Crystal	Space group	Method	Result
SnAs$_{2}$Te$_{4}$	R-3m	r²SCAN+rVV10	average Sn Bader charge 0.67 e; average As Bader charge 0.20 e; average Te Bader charge -0.27 e
AuLaSbS	R-3m	r²SCAN+rVV10	average La Bader charge 1.83 e; average Au Bader charge -0.87 e; average Sb Bader charge 0.28 e; average S Bader charge -1.24 e